Simulation summary

| crystal | method | remark | static dielectric constant |
|---|---|---|---|
| amorphous silicon boron oxynitride (B/(Si+B) = 0.22, N/(N+O) = 0.53) | r²SCAN | a learned potential made the glass | 5.681 |
| amorphous Si59P21Al20 oxide | r²SCAN | a learned potential made the glass | 4.443 |
| amorphous Ta69Zr25Hf6 oxide | r²SCAN | a learned potential made the glass | 21.001 |
| amorphous La0.32Lu0.3Al0.2Hf0.18O1.59 | r²SCAN | a learned potential made the glass | 17.867 |
| amorphous Si0.71K0.29O1.57 | r²SCAN | a learned potential made the glass | 5.721 |
| amorphous Si21S58Se21 | r²SCAN | a learned potential made the glass | 5.056 |
| amorphous Si79Al11Mg10 oxide | r²SCAN | a learned potential made the glass | 4.635 |
| amorphous La0.8Al0.13Hf0.07O1.53 | r²SCAN | a learned potential made the glass | 24.582 |
| amorphous silicon lanthanum oxynitride (La/(Si+La) = 0.06, N/(N+O) = 0.83) | r²SCAN | a learned potential made the glass | 8.958 |
| amorphous silicon magnesium oxynitride (Mg/(Si+Mg) = 0.4, N/(N+O) = 0.44) | r²SCAN | a learned potential made the glass | 8.491 |
| amorphous Hf0.67Ti0.18Al0.15O1.93 | r²SCAN | a learned potential made the glass | 19.189 |
| amorphous boron silicon zirconium oxynitride (Si/(B+Si+Zr) = 0.32, Zr/(B+Si+Zr) = 0.23, N/(N+O) = 0.2) | r²SCAN | a learned potential made the glass | 8.066 |
| amorphous silicon-carbon-nitrogen-hydrogen (46 at.% Si, 25 at.% C, 19 at.% N and 10 at.% H, density 2.580 g/cm³) | r²SCAN | a learned potential made the glass | 11.198 |
| amorphous Sn0.55Ge0.28Zn0.17O1.83 | r²SCAN | a learned potential made the glass | 12.465 |
| amorphous Ge0.24Sb0.28Te0.26S0.22 | r²SCAN | a learned potential made the glass | 27.023 |
| amorphous Nb0.58Zr0.18Te0.24O2.29 | r²SCAN | a learned potential made the glass | 26.522 |
| amorphous Si0.53Ge0.3Al0.17O1.92 | r²SCAN | a learned potential made the glass | 4.883 |
| amorphous Sn0.14Ge0.28Se0.58 | r²SCAN | a learned potential made the glass | 19.537 |
| amorphous Zr63Al37 oxide | r²SCAN | a learned potential made the glass | 18.253 |
| amorphous Hf0.54Ti0.22Nb0.13Al0.11O2.01 | r²SCAN | a learned potential made the glass | 19.694 |
| amorphous La69Si14Ta12Al5 oxide | r²SCAN | a learned potential made the glass | 22.360 |
| amorphous In0.48Hf0.24Sn0.16W0.12O1.88 | r²SCAN | a learned potential made the glass | 17.565 |
| amorphous Ti0.62Si0.2Zn0.18O1.82 | r²SCAN | a learned potential made the glass | 19.752 |
| amorphous Al0.6Ca0.26Ba0.08Si0.06O1.36 | r²SCAN | a learned potential made the glass | 9.798 |